First-principles data

Task: estimate the r²SCAN+rVV10 result for C₁₄H₁₂CuN₄O₄ in No. 15.
Answer: heat of formation -0.3 eV atom⁻¹